Simulation summary

formula & symmetry & functional & remark & result \\
\hline
NdCu3Ru4O12 & Im-3 & r2SCAN+U & 4f levels left out & net magnetisation without the 4f contribution 8 μB per formula unit; μ₀M (excl. 4f moments) 0.45 T; spin polarization P at E$_F$ (%, excl. 4f moments) -100 \\
CsAg$_2$Cl$_3$ & Immm, #71 & r2SCAN+rVV10 & - & m$_e$* (DOS) 0.37 m_0; effective density of states in the conduction band at 300 K 5.7e+18 cm⁻³; energy offset of the second conduction band from the first 2.19 eV; hole effective mass 1.1 m_0; hole density-of-states effective mass 3.4 m_0; VB effective density of states at 300 K 1.6e+20 cm⁻³ \\
CaIn$_2$As$_2$ & R$\bar{3}$m, #166 & r2SCAN+rVV10 & - & m$_e$* (DOS) 0.062 m_0; effective density of states in the conduction band at 300 K 3.9e+17 cm⁻³; energy offset of the second conduction band from the first 1.11 eV; hole effective mass 0.13 m_0; hole density-of-states effective mass 0.29 m_0; VB effective density of states at 300 K 4e+18 cm⁻³ \\
La$_4$Pd$_3$Au & Pmm2, #25 & r²SCAN & - & ΔE$_f$ -0.85 eV per atom \\